Computed values

According to r²SCAN molecular dynamics, the recoil ejection of Mo from the surface of single-layer MoS2 in which S has been replaced by Cl at a density of 2.9 per square nanometre (kick along the outward normal to the Mo atom, which has 4 Mo-S and 2 Mo-Cl bonds to the surface and lies 1.90 Å below the highest atom, 1.40 nm² cell at 0 K, one trajectory after a recoil of 12.14 eV) has an ejection angle from the surface normal as the MoCl2S clears the surface of 30 °, a tangential translational energy of the MoCl2S fragment as it breaks free of the surface of 0.32 eV, a rotational and vibrational kinetic energy of MoCl2S on leaving the surface of 1.53 eV, a slab kinetic energy as MoCl2S clears the surface of 1.31 eV and a max. displacement in the slab as the MoCl2S group gets clear of 3.13 angstrom.
At the r²SCAN molecular dynamics level, the recoil ejection of SiCl from the surface of β-Si3N4 (0001) with surface densities of 6.0 Cl and 6.0 NH per square nanometre (kick along the outward normal to the group SiCl as a whole, which has 3 Si-N bonds to the surface and whose Si lies 1.80 Å below the highest atom, 1.50 nm² cell at 0 K, one trajectory after a recoil of 33.22 eV) shows a polar ejection angle θ as the Si clears the surface of 44 °, a tangential kinetic energy of the silicon atom as it breaks free of the surface of 1.01 eV, a slab kinetic energy as the Si atom clears the surface of 2.04 eV and a maximum atomic displacement in the slab as the Si atom clears the surface of 1.07 angstrom.
According to r²SCAN molecular dynamics, the recoil ejection of HfCl from the surface of monoclinic HfO2(-111) after chlorination, with terminal and bridging Cl densities of 2.3 and 6.9 per nm² (kick along the outward normal to the group HfCl as a whole with ligands that it shared with its neighbours, which has 4 Hf-O, 2 Hf-Cl and 2 Cl-Hf bonds to the surface and whose Hf lies 2.16 Å below the highest atom, 1.31 nm² cell at 0 K, one trajectory after a recoil of 22.87 eV) (remark: may be off, as the trajectory didn't conserve energy well) has an ejection angle from the surface normal as the HfCl2O clears the surface of 41 °, a tangential translational energy of the HfCl2O fragment as it breaks free of the surface of 1.27 eV, a rotational and vibrational kinetic energy of HfCl2O on leaving the surface of 1.85 eV, a slab kinetic energy as HfCl2O clears the surface of 5.29 eV and a max. displacement in the slab as the HfCl2O group gets clear of 2.17 angstrom.